Computed values

| crystal | symmetry | method | mean distance from Cl to its 14 nearest neighbours [Å] |
|---|---|---|---|
| CClLaN2 | P2_1/m, #11 | DFT (r2SCAN) | 3.240 |